First-principles data

[r2SCAN] amorphous Ga-Zn oxide (Ga:Zn = 1:2), interstitial H (charge 0; as H on metal; nearest metals Zn at 1.6 Å, Zn at 1.7 Å, Ga at 2.6 Å, Zn at 2.7 Å and Zn at 2.9 Å) (remark: not checked against measurements; a learned potential made the glass; the structure isn't a minimum in HSE06; this form is never the stable one in HSE06): standard deviation of the complete electron paramagnetic resonance line shape from hyperfine coupling to indium, gallium and hydrogen nuclei = 5.2 mT, RMS field spread σB of the whole In, Ga and H EPR hyperfine pattern about its center of gravity (largest single-nucleus contribution excluded) = 1.1 mT, effective fraction of the ~160-atom cell over which the spin is delocalised (participation ratio) = 0.083